PET-OMat-S (machine-learned potential) gives PbSn2ZnSe3S in No. 1 an energy of mixing from PbSn2ZnS4 and PbSn2ZnSe4 in the Cm structure of 6.720 meV/atom.